{"formula": "α-cristobalite SiO2(101) with 4.9 Si-CH3 per nm²", "case": "C atom (in C2H6N; bonded to 3 H and N; 0.2 Å above the adsorbate-free surface's top heavy atom; one of 2 alike) of reacted Sn(NMe2)4 (split into C7H21N3Sn (with CH3 from the slab, with no bond to the surface) and C2H6N (on Si)), coverage 0.61 per nm²", "xc": "r2SCAN on r2SCAN+rVV10 geometries", "remark": "other products may be lower", "Bader atomic charge q(C) in the electronic ground state [e]": 0.41, "Bader charge on C in the core-hole state, including the charge of the hole [e]": -0.76, "screening electrons gained by the adsorbate with the core hole (Bader count, which overstates charge transfer)": 0.10, "range of initial-state C 1s core-level shifts among like atoms (max − min) [eV]": 0.16}